First-principles data

Task: estimate the ωB97X-D3(BJ) result for gaseous TeCl(NHtBu)⁺ (doublet, cation of: (tert-butylamido)chlorotellurium) (remark: the ion is at best metastable).
Answer: Hirshfeld charge of the tellurium atom 0.65 e, Hirshfeld charge of the chlorine atom 0.01 e, Hirshfeld fragment charge, NH-t-Bu 0.34 e, Hirshfeld spin population ρ_spin(Te) 0.54, Hirshfeld spin population ρ_spin(Cl) 0.05 and Hirshfeld spin population on the tert-butylamino group 0.41